First-principles data

Crystal; Symmetry; System; Theory; Remark; Result; lab value
AuMoZr2; P4/mmm; -; r²SCAN; -; density of states within about 0.4 eV of the Fermi level 0.743 states/eV per atom; -
Pt3Fe; P4/mmm; -; HSE06; -; "density of states within about 0.4 eV of the Fermi level 0.473 states/eV per atom; largest spin moment on one atom 3.899 μB"; Pt3Fe (Pm-3m): ordered moment = 3.3 μB (for Fe)
Ni4Co8Pd3Pt; P3m1; -; r²SCAN; -; "density of states within about 0.4 eV of the Fermi level 0.841 states/eV per atom; spin polarisation near the Fermi level -67.49 %; largest spin moment on one atom 1.950 μB"; -
D024 Pt3Ti; -; Na_{Pt} defect (site 1 of 2), 8.33% Na; r2SCAN+D3(BJ)-ATM; doubtful: the average over energy may be far from the value at the Fermi level itself, and can even change the other way; density of states within about 0.4 eV of the Fermi level 0.482 states/eV per atom; -
GaIr2Mn2Ti2Si; P-4m2; Al_{Si} defect, 1 in 4; r²SCAN; -; "density of states within about 0.4 eV of the Fermi level 0.417 states/eV per atom; spin polarisation near the Fermi level -52.92 %; net spin moment of the cell 4.657 μB; largest spin moment on one atom 1.490 μB"; -
Ir3ScB2; P6/mmm; Mg_{Sc} defect, 16.7% Mg; r2SCAN-L; doubtful: the cell's symmetry or starting geometry may have kept it from a lower structure; density of states within about 0.4 eV of the Fermi level 0.307 states/eV per atom; -
MoTiS2Se2; P3m1; V_{Mo}× defect, 24-atom cell; r²SCAN; doubtful: the cell, or its vacuum, may be too small for this result; density of states within about 0.4 eV of the Fermi level 0.429 states/eV per atom; -
IrCo3Mo4; Pmm2; -; r²SCAN; -; "density of states within about 0.4 eV of the Fermi level 0.902 states/eV per atom; energy of mixing from MoIr and MoCo in the Pmma structure 18.45 meV/atom"; -
ScZr4Ni5Sn5; R3m; neutral Sn vacancy (site 3 of 5), 45-atom cell; HSEsol; doubtful: the average over energy may be far from the value at the Fermi level itself, and can even change the other way; density of states within about 0.4 eV of the Fermi level 0.260 states/eV per atom; -
BaPt2Zn2; I4/mmm; neutral H interstitial, 25-atom cell; HSE06; -; density of states within about 0.4 eV of the Fermi level 0.279 states/eV per atom; -
Sn3Ti2SSe9; Cm; -; LDA; -; density of states within about 0.4 eV of the Fermi level 0.406 states/eV per atom; -
In12La3Mg; P4/mmm; Hf_{La} defect (site 1 of 2), 1 in 6; SG4; -; density of states within about 0.4 eV of the Fermi level 0.478 states/eV per atom; -
Mo4W4Nb3; C2/m; -; vdW-DF2; -; density of states within about 0.4 eV of the Fermi level 0.504 states/eV per atom; -
W5Ta3C3N5; Pm; V_{N}× defect (site 3 of 5), 32-atom cell; HSE06; -; density of states within about 0.4 eV of the Fermi level 0.295 states/eV per atom; -
InAgNi4; F-43m; Co_{Ni} defect, 1 in 16; r²SCAN; -; "density of states within about 0.4 eV of the Fermi level 0.886 states/eV per atom; spin polarisation near the Fermi level -43.17 %; net spin moment of the cell 8.739 μB; largest spin moment on one atom 1.987 μB"; -
RuSb; Pnma; (010) surface, 3.8 Å film; r²SCAN; -; density of states within about 0.4 eV of the Fermi level 1.103 states/eV per atom; -
calcium iridate (CaIrO3); P6322; Rh_{Ir} defect, 1 in 6; PBEsol; -; density of states within about 0.4 eV of the Fermi level 0.420 states/eV per atom; -
In4AlPSb4; R3m; neutral P-on-In antisite (site 2 of 4), 30-atom cell; r²SCAN; doubtful: the average over energy may be far from the value at the Fermi level itself, and can even change the other way; density of states within about 0.4 eV of the Fermi level 0.089 states/eV per atom; -
tetrataenite (FeNi); -; -; LDA; -; "density of states within about 0.4 eV of the Fermi level 0.993 states/eV per atom; spin polarisation near the Fermi level -2.17 %; largest spin moment on one atom 2.300 μB"; Fe0.5Ni0.5 (alloy, Fm-3m): ordered moment = 2.54 μB (single crystal, for Fe, 300 K, disordered, neutron scattering)
Fe3ZnC; Pm-3m; -; r²SCAN; -; "density of states within about 0.4 eV of the Fermi level 0.788 states/eV per atom; spin polarisation near the Fermi level -58.52 %; largest spin moment on one atom 2.387 μB"; -
Sc2Y3; R-3m; -; PBEsol; -; density of states within about 0.4 eV of the Fermi level 1.591 states/eV per atom; -
Al5NiY; P4/mmm; Hf_{Y} defect, 25% Hf; PBEsol; -; density of states within about 0.4 eV of the Fermi level 0.331 states/eV per atom; -
Cr4ZrHf; F-43m; -; LDA; -; density of states within about 0.4 eV of the Fermi level 0.814 states/eV per atom; -
PtSn2TiSe8; P1; V_{Se}× defect (site 7 of 8), 24-atom cell; rVV10; -; density of states within about 0.4 eV of the Fermi level 0.403 states/eV per atom; -
Zr2TiSe3Te3; P3m1; -; SOGGA; doubtful; density of states within about 0.4 eV of the Fermi level 0.342 states/eV per atom; -
V2U; Fd-3m; v_{V}× defect, 24-atom cell; TM; doubtful: the cell isn't fully relaxed; density of states within about 0.4 eV of the Fermi level 1.824 states/eV per atom; -
FeCoSi; Pnma; Ir substituting for Co, 12.5% Ir; PBEsol; -; "density of states within about 0.4 eV of the Fermi level 1.104 states/eV per atom; spin polarisation near the Fermi level -24.47 %; net spin moment of the cell 11.71 μB; largest spin moment on one atom 1.811 μB"; -
Cu4Pd8La; C2/m; V_{Pd}× defect (14-fold site), 26-atom cell; PBEsol; -; density of states within about 0.4 eV of the Fermi level 0.772 states/eV per atom; -
TiNbZn4; F-43m; neutral Nb vacancy, 24-atom cell; optB88-vdW; -; density of states within about 0.4 eV of the Fermi level 0.812 states/eV per atom; -
NbCs2ClI5; I4mm; Te_{Cl} defect, 1 in 4; HISS; -; density of states within about 0.4 eV of the Fermi level 0.223 states/eV per atom; -
tantalum diselenide (TaSe2); P-6m2; Ga_{Ta} defect (site 3 of 3), 1 in 12; r2SCAN+D3(BJ); -; density of states within about 0.4 eV of the Fermi level 0.561 states/eV per atom; -
tetragonal yttrium disilicide; -; -; HISS; -; density of states within about 0.4 eV of the Fermi level 0.339 states/eV per atom; -